DFT (PBEsol) predicts that the Nb-Co-Cu-Ag compound Nb₂Co₂CuAg (Pmma, orthorhombic) (strained +3% in shear between [100] and [010]) has a density of states within about 0.4 eV of the Fermi level of 1.298 states/eV per atom, a spin polarisation near the Fermi level of -2.54 %, a largest spin moment on one atom of 0.456 μB, an energy relative to the unstrained cell of 2.996 meV/atom and a shear stress of 2.341 GPa.